- SrGeAs2O8 in C2/m, no. 12: r²SCAN+D3(BJ)-ATM CBM effective mass 0.45 m_e